At the HSE06-D3(BJ)//r2SCAN+rVV10 level, a neutral P atom on Ge's site in H-terminated Ge(001)-(2×1) (periodic surface cell, 1.28 nm²) (remark: r2SCAN+rVV10 missed its lab check) shows an E(layer 6) − E(layer 9) of -0.01 eV and a segregation energy from the ninth atomic layer to the top atomic layer, with that site's H gone to the gas as ½ H2 (negative if favourable) of -0.95 eV.
According to rev-vdW-DF2//r2SCAN+rVV10, a neutral As atom on Ge's site in clean Ge(001)-(2×1) under −3.0% biaxial strain (periodic surface cell, 1.20 nm²) (remark: r2SCAN+rVV10 missed its lab check) has an E(layer 6) − E(layer 9) of -0.13 eV.
According to r2SCAN+rVV10, a neutral Si atom on Ge's site in H-terminated Ge(001)-(2×1) (periodic surface cell, 1.28 nm²) (remark: this method missed its lab check) has an E(layer 6) − E(layer 9) of 0.00 eV.